Calculated properties

At the r²SCAN+rVV10 level, PbAgCs$_2$Br$_2$Cl$_4$ in I4/mmm, No. 139 shows a magnetization M of 0.00 μB/atom.

At the r²SCAN+rVV10 level, tin iodide (SnI$_2$) in C2/m, No. 12 shows an electron band mass of 0.42 m0.

According to r2SCAN meta-GGA, titanium niobium carbide (TiNbC$_2$) in P6$_3$/mmc, No. 194 has an atomic volume of 10.7 Å³/atom.

At the DFT (PBE) level, potassium hafnium sulfide (KHfS$_2$) in R$\bar{3}$m, No. 166 (wavelength: 633, thickness: 10) shows a CIELAB b* of -25, a metric chroma (C*) of 25, a flat-surface solar absorptance of 61 %, a daylight transmittance at a film thickness of 10 nm of 86 %, a photon-energy span of the hyperbolic band of 1.17 eV and a reflectance contrast between polarisations at 633 nm of 19 points.